* amorphous InGaZnO4 (a-InGaZnO4), O atom (bonded to 3 In and 1 Ga at 1.90 to 2.29 Å), quenched sample no. 5, free of defects: HSE06 on r2SCAN geometries (remark: such values missed their lab check; a learned potential made the glass) ¹⁷O quadrupole coupling constant (C_Q) -3.32 MHz